First-principles data

RPBE//r²SCAN+rVV10 gives the etch step (*O)3Si(CH3) + H2O(g) → (*O)3Si(OH) + CH4(g) (H2O replacing CH3) on amorphous SiO2 with 4.1 Si-CH3 per nm² (at the Si that starts bonded to O at 1.61, O at 1.64, O at 1.66 and C at 1.84 Å, whose 1.84 Å bond breaks, 1.45 nm² cell) (remark: r2SCAN+rVV10 missed its lab check on barriers; may include the release of crowding strain; one patch of a glass that a learned potential made; one site of one small amorphous model) an E_act (adsorbed reactants → TS) of 2.25 eV, a relative TS energy (separated reactants = 0) of 2.14 eV and a backward barrier from the surface-bound products of 3.27 eV.
RPBE//r²SCAN+rVV10 predicts that the reaction GeH4(g) + H* → GeH3* + H2(g) (exchange with a surface group; the molecule's Ge atom gives one of its own H atoms to the leaving group, and takes the surface's) at a surface Si atom on hydrogen-covered silicon (110) surface (lateral cell area of 1.25 nm²) (remark: not checked against measurements) has a barrier height referenced to the adsorbed state of 1.99 eV, a saddle-point energy relative to the separated reactants of 2.07 eV, a backward barrier from the adsorbed products of 1.97 eV and an effective energy barrier including the desorption step (largest climb from any state to any later state) of 2.07 eV.